Calculated properties

According to LDA, polar o-ZrO<sub>2</sub> with 3.12% of the cations replaced by Be and 1.56% of the O sites left vacant as compensation ((111) film at -2% biaxial strain, one quasi-random Zr31BeO63 cell) (remark: not checked against measurements) has an a of 5.171 Å, a unit-cell edge b of 4.995 Å and a c-axis length of 4.978 Å.
According to LAK on r2SCAN geometries, an O atom (bonded to 4 In at 2.07 to 2.29 Å) in amorphous In-Ga-Zn oxide (In:Ga:Zn = 2:1:1) (defect-free, quenched sample 5) (remark: such values missed their lab check; a learned potential made the glass; the sign means little, as η is near 1) has a ¹⁷O quadrupolar coupling constant C_Q of -1.55 MHz.
At the a collision-limit estimate on PBE0-D3(BJ) level, the gas-phase reaction AlMe2(OSiH3) → AlMe(OSiH3) + Me (remark: not checked against measurements) shows an upper bound on log10(k∞/s⁻¹) at 200 °C of -19.8, an upper bound on log10(k∞/s⁻¹) at 300 °C of -13.4 and an upper bound on log10(k∞/s⁻¹) at 400 °C of -8.9.
According to HSE06, substitutional palladium on the zirconium site in monoclinic zirconium dioxide (with the pure elements as reservoirs) (remark: a hybrid suits this metal reservoir poorly; not checked against measurements) has a defect formation energy at the valence band maximum (q = -4) of 24.90 eV.
According to LAK, B2 PdBe in Pm-3m, no. 221 (remark: not checked against measurements; the lattice has imaginary phonons at 295 K in one or more functionals) has a total Fermi surface area, summed over both spins of 38.2 Å⁻², a Fermi velocity averaged over the Fermi surface of 8.73 ×10⁵ m/s and a density of states at the Fermi level of 0.515 states/(eV atom).
At the rev-vdW-DF2 level, the Si(CH<sub>3</sub>)<sub>3</sub>* fragmentation step giving Si(CH<sub>3</sub>)<sub>2</sub>* + CH<sub>3</sub>* on an Mo(110) slab (remark: this method missed its lab check) shows an intrinsic activation energy of the surface step, from the adsorbed reactant of 0.49 eV.
At the r2SCAN level, an interstitial silver atom in monoclinic hafnia in P2<sub>1</sub>/c, no. 14 (net spin 0 μB at charge +3 and 1 μB at charge +2) (remark: such energies were too low in their lab check) shows a vertical transition energy for radiative electron capture, initial charge state +3 of 3.01 eV.
At the r2SCAN+rVV10 level, imidazole adsorbed on W(110), with half a layer of O in threefold hollows (2×1) (coverage 0.88 per nm², intact) (remark: at best metastable, as a reacted form is lower in r2SCAN+rVV10) shows an adsorption-induced deformation energy of the surface of 0.29 eV, an energy cost of distorting the adsorbate from its free geometry to its adsorbed geometry of 0.05 eV, an adsorbate-surface interaction energy relative to the deformed fragments of -1.78 eV and a non-local van der Waals contribution to the adsorption energy of -0.40 eV.
According to r2SCAN, a vacancy–carbon defect pair (V<sub>Si</sub>–C<sub>Si</sub>) in β-silicon nitride (charge -4, C1 symmetry, atom: the defect's C, with 3 N as neighbours) (remark: the structure may be metastable in r2SCAN; further local modes may be missing) has a largest eigenvalue of the on-site force-constant matrix (all other atoms held fixed) of 73.5 eV/Å², a self-force constant along the middle principal axis with the rest of the lattice frozen of 22.8 eV/Å² and a smallest eigenvalue of the on-site force-constant matrix with all other atoms held fixed of 16.1 eV/Å².
According to ωB97M-V//ωB97X-D3(BJ), the gas-phase abstraction reaction of H atoms with MoF<sub>5</sub> to give MoF<sub>4</sub> and HF has an Eckart tunneling coefficient of the highest-lying transition state at 100 °C of 1.4, an Eckart tunneling coefficient of the highest-lying transition state at 200 °C of 1.2, an Eckart tunneling coefficient of the highest-lying transition state at 300 °C of 1.1 and an Eckart tunneling coefficient of the highest-lying transition state at 400 °C of 1.1.
According to harmonic transition-state theory on r2SCAN+rVV10//rev-vdW-DF2, the step in which adsorbed CH<sub>2</sub>C(C)C(C)CHO and adsorbed O react to give adsorbed CH<sub>2</sub>C(C)C(C)CO and adsorbed OH on Ru(0001) (remark: the same calculation in rev-vdW-DF2 missed its lab check on barriers) has a log10 k<sub>fwd</sub> (s⁻¹ per site, unit coverages) at 200 °C of -6.0, a log10 k<sub>fwd</sub> (s⁻¹ per site, unit coverages) at 300 °C of -2.6, a log10 k<sub>fwd</sub> (s⁻¹ per site, unit coverages) at 400 °C of -0.2 and a log10 of the site-normalized backward rate constant in s⁻¹ at unit coverages, 300 °C of 4.3.
At the ωB97M-V//r2SCAN+rVV10 level, the reaction GeCl4 → GeCl3* + Cl* on amorphous Al2O3 with 7.2 OH per nm² (1.11 nm² cell) (remark: r2SCAN+rVV10 missed its lab check on barriers; a lower path may exist; one patch of a glass that a learned potential made; the saddle may be that of another motion; the slab has a lower form) shows an E<sub>TS</sub> relative to the separated reactants of -0.02 eV.
According to optB88-vdW//r2SCAN+rVV10, MoCl5 adsorbed on a full inhibitor layer of pivalic acid (bound by tBuCOOH → C5H9O2* + ½ H2; 3.9 per nm²), less one molecule per cell, on clean TiN(100) (1.78 nm² cell) (remark: not checked against measurements; the adsorbed precursor is ionized, so this holds only at about one per cell) has a molecular adsorption energy (negative if bound) of -1.54 eV.
According to HSE06 on r2SCAN geometries, an O atom (bonded to 3 Ga; 3.97 Å from the defect) at interstitial H (charge -1; as a hydroxyl; nearest metals Ga at 2.4 Å, In at 2.4 Å, Zn at 2.4 Å, In at 2.7 Å and Ga at 3.4 Å) in a-InGaZnO<sub>4</sub> model prepared by cooling at 3 K/ps (remark: such values missed their lab check; a learned potential made the glass; metals trap two of the electrons, and in HSE06 such forms are almost never as stable as charge +1; includes a lasting rearrangement of the glass) has a ¹⁷O quadrupolar coupling constant C_Q of 4.73 MHz.
At the ωB97M-V//r2SCAN+rVV10 level, AlCl₃ adsorbate on the (101) surface of α-cristobalite SiO₂ with a single silanol coverage of 4.9 per nm² (0.61 intact molecules per nm²) (remark: the same calculation in r2SCAN+rVV10 missed its lab check) shows an adsorption energy relative to ½ Al<sub>2</sub>Cl<sub>6</sub> of -1.00 eV.
At the PBEsol + Boltzmann transport with a constant mean free path level, TaIr in Pmma, no. 51 (r2SCAN structure, axes b < c < a) (remark: the same calculation in r2SCAN missed its lab check) shows a n<sub>H</sub>(295 K) from the magnitude of the mean Hall coefficient of 11.9 ×10²² cm⁻³ and a μ<sub>H</sub>/λ at 295 K (mean free path λ in nm) of 0.596 cm2/V·s.